* uranium molybdenum nitride (UMoN4) (P4/mmm, #123): PBEsol+SOC density of states within about 0.4 eV of the Fermi level 0.622 states/eV per atom
* BiO2SbSr2Te3 (Cm, #8): HSE06 volume 28 Å³ per atom